Compound, Symmetry, Method, Bulk modulus B [GPa]
Rb3SbTe4, Pnma, r2SCAN+rVV10, 13
Cr2HfGeSe6, Fdd2, DFT-r2SCAN, 49